First-principles data

Compound & Symmetry & System & Method & Remark & Result \\
\hline
LuSbI$_{6}$ & C2 & +1% equibiaxial strain in (001) & HSE06+D3(BJ) & - & lowest zone-centre optic mode frequency (negative when imaginary) 37.66 cm-1 \\
ZrNbCN & P2$_{1}$/m & - & OFR2 & - & formation energy per atom -1.29 eV per atom \\
FeMn3PtNi4 & Imm2 & - & BEEF-vdW & not the ground state; doubtful: it includes the strain energy of another functional's geometry & formation energy per atom -0.03 eV per atom \\
MgAc$_{2}$O$_{4}$ & I4/mmm & - & HSE06 hybrid DFT & - & stiffness matrix element C33 251.4 GPa; stiffness matrix element C44 81.71 GPa; Poisson's ratio (Hill) 0.257; longitudinal wave velocity of the polycrystalline aggregate 5.331 km s⁻¹; transverse sound velocity v$_{t}$ of the polycrystalline aggregate 3.047 km s⁻¹; Debye temperature from elastic wave velocities 413.0 K \\
Sr$_{2}$Cd$_{3}$O$_{5}$ & Cmmm & - & HSE06 hybrid DFT & - & formation energy per atom -1.53 eV per atom \\
CrB-type YGe & Cmcm & +1.6% biaxial strain in the (001) plane & GGA-PBEsol & without LO-TO splitting & highest Γ-point phonon frequency 206 cm-1 \\
ReOs$_{7}$ & P$\bar{6}$m2 & - & r2SCAN meta-GGA & - & bulk modulus K 433 GPa \\
Y2ScAlS6 & R3 & - & r2SCAN meta-GGA & - & average electron effective mass 1.18 m₀ \\